Task: estimate the PBEsol result for a neutral Hg monovacancy in mercury manganese oxide HgMnO$_{3}$ [R-3] (relative to the pure elements, supercell of 40 atoms).
Answer: defect formation energy 1.28 eV

Q: What does PET-MAD-S 1.6 (machine-learned potential) give for a neutral C monovacancy (next to 6 Ti) in ordered Hf$_{0.5}$Ti$_{1.5}$C [P-3m1] (relative to the pure elements, supercell of 36 atoms)?
A: The defect formation energy is 3.31 eV.

Task: estimate the HSE06 result for neutral H in an interstitial position in PbP$_{2}$O$_{6}$ [P2$_{1}$/c] (relative to the pure elements, supercell of 72 atoms).
Answer: defect formation energy 2.44 eV

Q: What does r2SCAN give for a neutral Ag monovacancy in magnesium silver fluoride MgAgF$_{4}$ [P2$_{1}$/c] (relative to the pure elements, supercell of 24 atoms)?
A: The defect formation energy is 3.16 eV.

Q: What does HSE06 give for a neutral Ag monovacancy (site 1 of 2) in chromium silver sulfide CrAg$_{3}$S$_{4}$ [I-42m] (relative to the pure elements, supercell of 32 atoms) (remark: doubtful: it includes the strain energy of another functional's geometry)?
A: The defect formation energy is 1.30 eV.

Task: estimate the LDA result for a neutral Cd monovacancy (site 3 of 3) in ordered Cd$_{0.75}$Zn$_{0.25}$S$_{0.5}$Te$_{0.5}$ [P3m1] (relative to the pure elements, supercell of 32 atoms) (remark: doubtful: it includes the strain energy of another functional's geometry).
Answer: defect formation energy 2.69 eV

Task: estimate the LDA result for a neutral vanadium monovacancy in magnesium vanadium germanide MgVGe [P4/nmm] (relative to the pure elements, supercell of 24 atoms) (remark: doubtful: it includes the strain energy of another functional's geometry).
Answer: defect formation energy 2.02 eV

Q: What does PET-OMAD-S (machine-learned potential) give for a neutral La vacancy in L12 LaSn3 [Pm-3m] (32-atom cell, Sn-rich)?
A: The defect formation energy is 0.21 eV.